{"formula": "α-quartz SiO2(0001) with 9.7 geminal silanols per nm²", "case": "etch step (*O)2Si(OH)2 + HF(g) + H2O(g) → (*O)2SiF(OH) + H2O(g) + H2O(g) (HF replacing OH, with H2O as the proton's relay), 1.44 nm² cell", "xc": "HSE06-D3(BJ)//r2SCAN+rVV10", "remark": "not checked against measurements", "total adsorption energy of both molecules before reaction, negative if bound [eV]": -1.01, "E_rxn, isolated reactants to isolated products [eV]": -0.07, "final-state energy before desorption, relative to the separated reactants [eV]": -1.15, "desorption energy (E_des) of both product molecules [eV]": 1.09}
{"formula": "β-Si3N4(0001) terminated with 6.0 NH2 and 6.0 NH groups per nm²", "case": "reaction N-MoCl4* + NH3 + NH3 → N-MoCl3(NH2)* + NH3·HCl (co-reactant's ligand exchange; following N-H* + MoCl5 → N-MoCl4* + HCl; the grafted Mo is bonded to one N of the surface; one surface proton has also moved), 1.50 nm² cell", "xc": "HSE06-D3(BJ)//r2SCAN+rVV10", "remark": "not checked against measurements", "E_coads of both molecules before reaction, negative = bound [eV]": -1.26, "product-complex energy relative to the separated reactants (products adsorbed, not yet desorbed) [eV]": -0.68}
{"formula": "(2×1)-reconstructed Si(100) carrying one H on every dimer atom", "case": "etch step (*Si)2(*SiH)SiH + HF(g) + HF(g) → (*Si)2(*SiH)SiF + HF(g) + H2(g) (HF replacing H, with a second HF as the proton's relay), 1.18 nm² cell", "xc": "ωB97M-V//r2SCAN+rVV10 with a CCSD(T) cluster correction", "remark": "not checked against measurements", "total adsorption energy of both molecules before reaction, negative if bound [eV]": -0.45, "E_rxn, isolated reactants to isolated products [eV]": -0.91, "final-state energy before desorption, relative to the separated reactants [eV]": -1.32, "desorption energy (E_des) of both product molecules [eV]": 0.41}
{"formula": "Ge(100)-(2×1), with one H on each dimer atom", "case": "etch step (*Ge)2(*GeH)GeH + HF(g) + HF(g) → (*Ge)2(*GeH)GeF + HF(g) + H2(g) (HF replacing H, with a second HF as the proton's relay), 1.28 nm² cell", "xc": "HSE06-D3(BJ)//r2SCAN+rVV10", "remark": "not checked against measurements", "total adsorption energy of the two co-adsorbed reactants (negative for exothermic adsorption) [eV]": -0.51, "E(separated products) − E(separated reactants) [eV]": -0.21, "adsorbed product complex energy with respect to the isolated reactants [eV]": -0.78, "combined desorption energy of the two volatile products [eV]": 0.56}